Simulation summary

compound	case	method	remark	nuclear quadrupole coupling constant C_Q of ¹⁷O [MHz]
low-density a-InGaZnO4 (ρ = 5.24 g/cm³)	O atom (bonded to 1 In, 1 Ga and 1 Zn at 1.84 to 2.11 Å), pristine structure from quench run 1	r2SCAN with semicore states	such values missed their lab check; a learned potential made the glass	4.79